Q: What does DFT (r2SCAN) give for AgGa₆Al (P1̄, no. 2)?
A: The free-carrier plasma energy without interband screening is 6.76 eV, the smallest eigenvalue of the unscreened plasma frequency tensor is 5.73 eV, the energy of the lowest-lying plasmon is 13.31 eV, the plasmonic figure of merit −ε′/ε″ at 633 nm is 0.97, the fraction of incident sunlight absorbed by an opaque specimen is 19 % and the fraction of daylight transmitted by a 10-nm-thick film is 11 %.